With rev-vdW-DF2, we obtain for atomic nitrogen on the bare Nb(110) surface (coverage of 0.81 nm⁻²) a shortest bond from adsorbate N to surface Nb of 2.02 Å.